Simulation summary

polar orthorhombic ZrO2 (space group 29) with cation-site Y at 6.25% and compensating O vacancies on 1.56% of the O sublattice (epitaxial constraint: polar phase (001), biaxial strain +3%, orientation of lowest energy for this phase, 1 SQS, Zr30Y2O63) was studied in HSE06 on r2SCAN+rVV10 geometries (remark: not checked against measurements), where its offset of the highest occupied level from that of the polar Pca2_1 film, aligned at the anions equals -0.02 eV and its ΔE_CBM vs polar Pca21 film (anion alignment) equals 0.04 eV. Bis(ethylcyclopentadienyl)ruthenium adsorbed on a full inhibitor layer of HCOOH (bound by HCOOH + OH* → CHO2* + H2O; 1.4 per nm²) on SiOCH model surface of methylated a-SiO2 (2.8 Si-CH3/nm², 1.4 OH/nm²) (supercell area of 1.45 nm²) was studied in ωB97M-V//r2SCAN+rVV10 (remark: not checked against measurements; one patch of a glass that a learned potential made; the slab may have a lower form), where its non-dissociative adsorption energy (negative if bound) equals -0.77 eV. Within HSE06 on r2SCAN geometries, an O atom (neighbours Zn at 2.05 Å (which has 4 O), In at 2.17 Å (5 O), In at 2.19 Å (3 O), In at 2.30 Å (6 O); 2.94 Å from the defect) at an O vacancy (charge 0; the missing O was bonded to 2 In and 1 Zn; nearest metals In at 1.8 Å, Zn at 2.2 Å, In at 2.5 Å, Ga at 3.3 Å and In at 3.6 Å) in amorphous InGaZnO4 with a low mass density of 4.75 g cm⁻³ (remark: such values missed their lab check; a learned potential made the glass; includes a lasting rearrangement of the glass) is found to have a ¹⁷O quadrupolar coupling constant C_Q of -2.76 MHz and an asymmetry parameter η of the electric field gradient tensor of 0.46. A complex of P at the Si position and antisite C on the Si sublattice (PSi–CSi) in 4H-SiC (4H structure, charge state +1, at the silicon site coordinated by 4 carbon atoms at 1.88 to 1.89 Å) was studied in r²SCAN (remark: such values missed their lab check), where its defect-induced change in the 1s binding energy of one carbon atom 1.0 Å from the center of the defect (initial-state model, relative to the perfect crystal) equals 2.01 eV, its defect-induced change in the 1s binding energy of one carbon atom 1.5 Å from the center of the defect (initial-state model, relative to the perfect crystal) equals 4.11 eV, its C 1s core-electron binding energy shift ΔCEBE referenced to defect-free bulk (initial-state model, mean of 2 atoms at a distance of 2.3 Å from the defect centre) equals 1.16 eV, its C 1s core-electron binding energy shift ΔCEBE referenced to defect-free bulk (initial-state model, mean of 2 atoms at a distance of 2.4 Å from the defect centre) equals 1.15 eV, its defect-induced change in the 1s binding energy of one carbon atom 3.0 Å from the center of the defect (initial-state model, relative to the perfect crystal) equals 1.18 eV and its defect-induced change in the 1s binding energy of one carbon atom 3.2 Å from the center of the defect (initial-state model, relative to the perfect crystal) equals 1.32 eV. Within scalar-relativistic MP2, an isolated pair of neutral Ga and I atoms (lowest electronic state found, relative to the separate atoms) (remark: not checked against measurements) is found to have a pair interaction energy at an interatomic distance of 1.3 Å of 48.13 eV, a pair interaction energy at an interatomic distance of 1.4 Å of 31.30 eV, a pair interaction energy at an interatomic distance of 1.5 Å of 19.91 eV, a pair interaction energy at an interatomic distance of 1.6 Å of 12.11 eV, a pair interaction energy at an interatomic distance of 1.8 Å of 3.032 eV and a pair interaction energy at an interatomic distance of 2 Å of -1.209 eV. Within LC-ωPBE + transition-state theory with a kT/h prefactor, Si• with Ge, O and Si back bonds near the interface of HfO2/SiO2 on Si0.75Ge0.25(001) coherently strained to Si (0.6 Å into the Si0.75Ge0.25 from interface 1, the upper (001) face of Si0.75Ge0.25 against SiO2, total charge 0, reaction: Si• + NH3 → Si-NH2 + H) (remark: one path at one site in one model; the bonds that change differ from those named; the released atom ends up bonded, not free; the products have a lower arrangement; not checked against measurements) is found to have a common logarithm of the zero-point-corrected back-reaction rate in s⁻¹ at 125 °C of 8.6 and a common logarithm of the zero-point-corrected back-reaction rate in s⁻¹ at 400 °C of 10.6. Within optB88-vdW on rev-vdW-DF2 geometries, an ordered monolayer of the thiol C11H24S (R-SH → RS* + H*, R = undecyl, H* on a surface anion) on bare m-HfO2(-111) surface (2-molecule cell, 4.58 molecules/nm²) (remark: this kind of calculation missed its lab check; such changes were mostly too negative; protons moved, so the layer isn't quite the equation's product) is found to have a coating-induced vacuum level shift without band bending of -0.81 eV. *SiCl3OCH(CH2N(CH3)2)(CH3) dissociation to *dmap + *SiCl3 on the Ni termination of δ-Ni2Si(100) (unit cell with b < a < c) (dmap: 1-dimethylamino-2-propoxide) was studied in harmonic transition-state theory on optB88-vdW//rev-vdW-DF2 (remark: the same calculation in rev-vdW-DF2 missed its lab check on barriers; it probably has a faster way to split; DFT didn't follow the whole path), where its log10 k_fwd (s⁻¹) at 200 °C equals 2.7, its log10 k_fwd (s⁻¹) at 300 °C equals 4.4, its log10 k_fwd (s⁻¹) at 400 °C equals 5.6, its log10 of the reverse rate constant in s⁻¹ at 300 °C, per site at unit coverages equals -1.2 and its log10 γ at 300 °C, γ = reaction probability per gas-surface collision equals 0.0. Within optB88-vdW//rev-vdW-DF2, surface decomposition of CH3CH(CH3)CH3* to CH3CH(CH2)CH3* + H* on the Al termination of θ-CuAl2(001) (remark: not checked against measurements) is found to have an energy of reaction with all species adsorbed separately of 0.26 eV. Within optB88-vdW//rev-vdW-DF2, the CHOH* fragmentation step giving CH* + OH* on an Pt(111) slab (remark: the same calculation in rev-vdW-DF2 missed its lab check) is found to have an energy barrier for the surface reaction from the adsorbed initial state of 1.11 eV. Within HSE06 + Boltzmann transport with a constant relaxation time, B2 TiRh (relaxed using the r2SCAN functional) (remark: the same calculation in r2SCAN missed its lab check on Hall coefficients for a constant mean free path; the lattice has imaginary phonons at 295 K in one or more functionals) is found to have a normal Hall coefficient at 295 K (low field, negative for n-type conduction) of -0.406 ×10⁻¹⁰ m³/C. Within ωB97M-V//ωB97X-D3(BJ), the gas-phase ion-pair formation e⁻ + SiEt3 → SiEt2⁻ + C2H5⁺ + e⁻ (remark: not checked against measurements) is found to have a thermodynamic threshold energy at 0 K of 9.96 eV.